Si: the Si(001) surface with 1 Cl, 2 F and 1 H added, structure 50e5e0 / r2SCAN / energy from the start: -1.87 eV